Compound; Symmetry; Theory; Result
C10H22O4SeSn2; P-1; r2SCAN+rVV10; "exfoliation energy 10.8 meV/Å^2; per-atom exfoliation energy 21 meV atom⁻¹; work function difference ΔΦ between the two faces of the monolayer 0.10 eV"
GdIrBr6; No. 5; r2SCAN+rVV10; "exfoliation energy 12.9 meV/Å^2; per-atom exfoliation energy 61 meV atom⁻¹; monolayer ionization energy 6.57 eV"
LaHIBr; No. 160; r2SCAN+rVV10; "exfoliation energy 13.0 meV/Å^2; per-atom exfoliation energy 49 meV atom⁻¹; work function difference ΔΦ between the two faces of the monolayer 0.06 eV"
GaPSe4; No. 14; r2SCAN+rVV10; "exfoliation energy 16.8 meV/Å^2; per-atom exfoliation energy 71 meV atom⁻¹; monolayer ionization energy 5.69 eV; 1L electron affinity 3.83 eV; monolayer thickness excluding van der Waals radii 3.69 Å"
V2Se; No. 129; r2SCAN+rVV10; "exfoliation energy 31.1 meV/Å^2; per-atom exfoliation energy 51 meV atom⁻¹; monolayer density of states at the Fermi level 0.51 per eV per atom; work function W of the 2D sheet 4.23 eV; net moment μ_net of the free-standing layer 0.38 μB per formula unit"
Ta3I7; No. 64; r2SCAN+rVV10; "exfoliation energy 16.6 meV/Å^2; per-atom exfoliation energy 79 meV atom⁻¹; monolayer ionization energy 5.17 eV; 1L electron affinity 4.15 eV"
ScPSe3S; No. 2; r2SCAN+rVV10; "exfoliation energy 16.4 meV/Å^2; per-atom exfoliation energy 58 meV atom⁻¹; monolayer ionization energy 6.26 eV; 1L electron affinity 4.55 eV"
AcSAt; R-3m; r2SCAN+rVV10; "exfoliation energy 11.9 meV/Å^2; per-atom exfoliation energy 41 meV atom⁻¹; monolayer ionization energy 6.47 eV"
ZrP2Se6; No. 146; r2SCAN+rVV10; "exfoliation energy 15.1 meV/Å^2; per-atom exfoliation energy 61 meV atom⁻¹; monolayer ionization energy 6.32 eV; 1L electron affinity 4.30 eV"
HfHTeBr; No. 160; r2SCAN+rVV10; "exfoliation energy 19.0 meV/Å^2; per-atom exfoliation energy 55 meV atom⁻¹; work function difference ΔΦ between the two faces of the monolayer 0.95 eV; monolayer thickness excluding van der Waals radii 3.83 Å"
BaSrCu2; No. 164; r2SCAN+rVV10; "exfoliation energy 42.4 meV/Å^2; per-atom exfoliation energy 173 meV atom⁻¹; monolayer density of states at the Fermi level 0.71 per eV per atom; work function difference ΔΦ between the two faces of the monolayer 0.14 eV; monolayer thickness excluding van der Waals radii 4.05 Å"
Ni2FeSe6; No. 12; r2SCAN+rVV10; "exfoliation energy 27.6 meV/Å^2; per-atom exfoliation energy 100 meV atom⁻¹; monolayer density of states at the Fermi level 0.15 per eV per atom; single-layer band overlap 0.18 eV; work function W of the 2D sheet 5.24 eV"
C6H24Ba2N2NiO24; No. 2; r2SCAN+U+rVV10; "exfoliation energy 25.6 meV/Å^2; per-atom exfoliation energy 29 meV atom⁻¹; rigid-layer exfoliation energy 32.3 meV/Å^2; monolayer ionization energy 5.91 eV; 1L electron affinity 2.20 eV"
CaGeI4; C2/m; r2SCAN+rVV10; "exfoliation energy 11.7 meV/Å^2; per-atom exfoliation energy 64 meV atom⁻¹; monolayer ionization energy 6.35 eV"
C6H10Cu4I4N8S2; No. 2; r2SCAN+rVV10; "exfoliation energy 14.8 meV/Å^2; per-atom exfoliation energy 30 meV atom⁻¹; monolayer ionization energy 4.48 eV"
As2SO6; No. 18; r2SCAN+rVV10; "exfoliation energy 21.6 meV/Å^2; per-atom exfoliation energy 64 meV atom⁻¹; monolayer ionization energy 7.53 eV; 1L electron affinity 2.50 eV; monolayer thickness excluding van der Waals radii 3.16 Å"
GaTe; No. 187; r2SCAN+rVV10; "exfoliation energy 14.8 meV/Å^2; per-atom exfoliation energy 53 meV atom⁻¹; monolayer ionization energy 5.53 eV"
NbHTeS; R3m; r2SCAN+rVV10; "exfoliation energy 26.8 meV/Å^2; per-atom exfoliation energy 69 meV atom⁻¹; work function difference ΔΦ between the two faces of the monolayer 1.31 eV; monolayer thickness excluding van der Waals radii 3.56 Å"
Pd5Te8Se2; No. 8; r2SCAN+rVV10; "exfoliation energy 38.4 meV/Å^2; per-atom exfoliation energy 177 meV atom⁻¹; work function difference ΔΦ between the two faces of the monolayer 0.28 eV"
VCl2; P-3m1; r2SCAN+U+rVV10; "exfoliation energy 13.5 meV/Å^2; per-atom exfoliation energy 50 meV atom⁻¹; monolayer ionization energy 6.01 eV; 1L electron affinity 2.71 eV"
Sr2Ni2Si; No. 166; r2SCAN+rVV10; "exfoliation energy 53.0 meV/Å^2; per-atom exfoliation energy 148 meV atom⁻¹; exfoliation energy from a more stable stacking 59.9 meV/Å^2; monolayer density of states at the Fermi level 0.65 per eV per atom; work function W of the 2D sheet 3.28 eV"
FeNbTe2; P21/c; r2SCAN+rVV10; "exfoliation energy 22.8 meV/Å^2; per-atom exfoliation energy 74 meV atom⁻¹; monolayer density of states at the Fermi level 0.24 per eV per atom; single-layer band overlap 0.15 eV; work function W of the 2D sheet 4.48 eV"
IrVSe4; No. 8; r2SCAN+rVV10; "exfoliation energy 22.6 meV/Å^2; per-atom exfoliation energy 76 meV atom⁻¹; work function difference ΔΦ between the two faces of the monolayer 0.02 eV"
BaCaN; No. 160; r2SCAN+rVV10; "exfoliation energy 65.0 meV/Å^2; per-atom exfoliation energy 265 meV atom⁻¹; monolayer density of states at the Fermi level 1.17 per eV per atom; work function difference ΔΦ between the two faces of the monolayer 0.34 eV; monolayer thickness excluding van der Waals radii 2.76 Å"
AuAlS2; No. 67; r2SCAN+rVV10; "exfoliation energy 16.4 meV/Å^2; per-atom exfoliation energy 87 meV atom⁻¹; rigid-layer exfoliation energy 19.7 meV/Å^2; monolayer ionization energy 6.49 eV"
C3H2AgN3O2; No. 14; r2SCAN+rVV10; "exfoliation energy 28.2 meV/Å^2; per-atom exfoliation energy 27 meV atom⁻¹; monolayer ionization energy 6.46 eV; 1L electron affinity 4.79 eV"
Ni2Te2BrCl; No. 25; r2SCAN+rVV10; "exfoliation energy 20.5 meV/Å^2; per-atom exfoliation energy 64 meV atom⁻¹; monolayer density of states at the Fermi level 0.34 per eV per atom; work function difference ΔΦ between the two faces of the monolayer 0.51 eV; net moment μ_net of the free-standing layer 0.23 μB per formula unit"
ZrTe5; No. 63; r2SCAN+rVV10; "exfoliation energy 16.5 meV/Å^2; per-atom exfoliation energy 76 meV atom⁻¹; work function W of the 2D sheet 4.48 eV; monolayer thickness excluding van der Waals radii 5.36 Å; interlayer d-spacing of the bulk 7.40 Å"
AuBr; P42/ncm; r2SCAN+rVV10; "exfoliation energy 16.3 meV/Å^2; per-atom exfoliation energy 70 meV atom⁻¹; monolayer ionization energy 5.54 eV; 1L electron affinity 3.25 eV"
C8H7BF3K; Pca21; r2SCAN+rVV10; "exfoliation energy 11.7 meV/Å^2; per-atom exfoliation energy 7 meV atom⁻¹; monolayer ionization energy 5.41 eV; 1L electron affinity 1.99 eV; monolayer thickness excluding van der Waals radii 18.40 Å"
ThS2Cl2; No. 12; r2SCAN+rVV10; "exfoliation energy 12.4 meV/Å^2; per-atom exfoliation energy 56 meV atom⁻¹; monolayer ionization energy 6.48 eV"
GeI2; No. 166; r2SCAN+rVV10; "exfoliation energy 13.3 meV/Å^2; per-atom exfoliation energy 68 meV atom⁻¹; exfoliation energy from a more stable stacking 13.6 meV/Å^2"